Simulation summary

With DFT-PBEsol, we obtain for a random distribution of Zn on the Al sublattice of Al2Cu [#140] (11.9 per 100 lattice sites, or 18% of the Al sites) a shortest distance from Zn to the nearest Zn of 2.67 Å, a shortest distance from Zn to the nearest Cu of 2.52 Å, a shortest distance from Zn to the nearest Al of 2.64 Å, a shortest distance from Cu to the nearest Cu of 2.35 Å, a shortest distance from Cu to the nearest Al of 2.51 Å and a shortest distance from Al to the nearest Al of 2.69 Å.